Cs4Au2BiAs (Amm2) by r2SCAN+rVV10 => electron effective mass 0.48 m0
Ni$_{4}$Mg$_{5}$Y$_{9}$ (P4/mmm) by DFT (r2SCAN) => L* (CIELAB colour) 76, a* value 3, b* (CIELAB color) -1, C* 3
Pd$_{3}$NiSr$_{2}$As$_{4}$ (P$\bar{4}$m2) by DFT (r2SCAN) => real part of the relative permittivity at 633 nm -5.9, imaginary part of the relative permittivity at 633 nm 8.8
Na3H2Cl (P-3m1) by DFT (r2SCAN) => occupation n_1s per H atom 1.6, hydrogen 1s band centre (filled states only, valence band top at zero) -0.52 eV, occupation n_3p per Cl atom 5.8, chlorine 3p band centre (filled states only, valence band top at zero) -2.22 eV